crystal, symmetry, case, method, N(E) within ~0.2 eV of EF [states/eV per atom]
ordered NiGe0.5Si0.5, Pmn21, "(100) surface, 5.1 Å thick film", DFT (PBE), 0.485
Zr2Si, I4/mcm, "(101) surface, 6.2 Å film", vdW-DF-cx, 1.024